Calculated properties

Compound, System, Theory, Remark, Result
"Ba-Mo co-doped m-HfO₂ (P21/c), 6.25 cat% Ba and 6.25 cat% Mo", "zero pressure, one Hf₂₈Ba₂Mo₂O₆₄ SQS", r²SCAN+rVV10, -, "Z*(Ba), mean 2.93 e; Z*(Hf), mean 5.22 e; Z*(Mo), mean 6.57 e; Z*(O), mean -2.58 e"
polar orthorhombic (Pca21) ZrO₂ with Ba on 3.12% of the cation sites and compensating vacancies on 1.56% of the O sites, "(111) film, 0% biaxial strain, one Zr₃₁BaO₆₃ SQS", r²SCAN+rVV10, -, "Z*(Ba), mean 2.86 e; Z*(Zr), mean 5.35 e; Z*(O), mean -2.68 e"
charge-compensated Ba-doped tetragonal HfO₂ (P42/nmc) with Ba on 3.12% of cation sites and vacancies on 1.56% of O sites, "epitaxially strained to the (001) plane of the polar phase at 0% biaxial strain, in its own lowest-energy orientation, single Hf₃₁BaO₆₃ SQS", r²SCAN+rVV10, "the tetragonal cell is distorted, and is tetragonal only on average", "Z*(Ba), mean 2.81 e; Z*(Hf), mean 5.21 e; Z*(O), mean -2.61 e"